First-principles data

1. Ir₂ScZr (P4/mmm, tetragonal): HSE06 cell volume per atom 17.1 Å³ per atom
2. Zr4V8W4C5N3 (Fmm2): OFR2 mean density of states in a window of roughly ±0.4 eV centred on EF 0.472 states/eV per atom
3. AuSn (P4/mmm, tetragonal), (110) face, slab thickness = 9.7 Å: WC (remark: doubtful: it includes the strain energy of another functional's geometry) surface energy per unit area 0.49 J m⁻²
4. stannite Cu2HgSiTe4 (I-42m): vdW-DF2 cell volume per atom 32.0 Å³ per atom
5. β-P₂W, Zn_W, 1 of 12 replaced: PET-OMat-S (machine-learned potential) substitution energy E_sub 2.36 eV
6. Al₄As₅Ga (I4̄m2, tetragonal), (100) face, slab thickness = 6.0 Å: HSE06 ionization potential 5.76 eV
7. As₂GaIn₃N₂ (Amm2, orthorhombic), V_In⁰ (site 1 of 2), 32-atom supercell: HSE06 mean density of states in a window of roughly ±0.4 eV centred on EF 0.207 states/eV per atom
8. AlCo₄ (C2/m, monoclinic): vdW-DF magnetic moment per atom 1.08 μB per atom
9. MoSSe₃Ta (P3m1, trigonal), Taᵢ⁰, relative to the pure elements, supercell of 48 atoms: r2SCAN-L (remark: doubtful: it includes the strain energy of another functional's geometry) formation energy E_f 0.58 eV
10. Ni₂Ti₁₃ (P1̄, triclinic), Mo_Ti (next to 3 Ni and 11 Ti), 3.85% Mo substitution: r²SCAN mean density of states in a window of roughly ±0.4 eV centred on EF 1.158 states/eV per atom
11. wolframite InO₄Ta (P2/c, monoclinic), (001) face, slab thickness = 7.8 Å: TPSS (remark: doubtful: it includes the strain energy of another functional's geometry) surface energy per unit area 1.36 J m⁻²
12. K6ZnCdH10 (I-42m): PET-OMAD-S (machine-learned potential) cell volume per atom 17.5 Å³ per atom